SevenNet-0 (machine-learned potential) predicts that Sr3CaSi8 (R32) has a formation energy per atom of -0.4 eV/atom.